First-principles data

LaEuTi2O6 (Imm2) was studied in r2SCAN (remark: the magnetic order is undecided), where its largest atomic moment equals 6.63 μB, its magnetisation equals 0.64 T, its size of the spin polarisation at Fermi level equals 4 % and its lead of parallel spins over the best other order equals 3 meV per magnetic atom.